Computed values

Task: estimate the PBEsol ΔSCF on r2SCAN+rVV10 geometries result for an Al atom (in C3H10AlN2O; bonded to O and N, and to 3 N of the surface) of the adsorbed product of the step N-AlMe(OiPr)* + N2H4 → N-Al(OiPr)(NHNH2)* + CH4 (earlier: AlMe2(OiPr) monomer binds at N-H and loses Me as CH4) on AlN(10-10), with one NH2 on each top Al and one H on each top N (coverage 1.08 per nm²) (remark: its lab check passed, but had no case like this; its calibration, in a metal, may not carry over; the product may have lower forms).
Answer: Al 2p3/2 BE (vs. E$_{vac}$ of the adsorbate-free surface, one-point calibration to experiment) 77.43 eV